Calculated properties

Q: What does DFT-r2SCAN give for C incorporated on the In sublattice in c-indium(III) oxide (C2 In site, q = +1, C relaxed off-center into a geometry like C_i + V_In) (remark: rough, as an atom is too loosely held to be harmonic)?
A: The radial force constant for the shortest C–O contact (counting O atoms neighbouring C or its unrelaxed site) is 38.1 eV/Å², the C–O stretching force constant for the 2nd nearest O atom among the neighbors of C and of its initial site is 26.5 eV/Å², the C–O bond-stretching force constant (3rd closest O atom among the neighbours of C and of its original site) is 25.1 eV/Å², the C–O stretching force constant for the 4th to 5th nearest O among the neighbors of C and of its initial site is -0.7 eV/Å² and the longitudinal spring constant between carbon and its 6th nearest oxygen atom among the neighbors of its relaxed and initial positions is -0.5 eV/Å².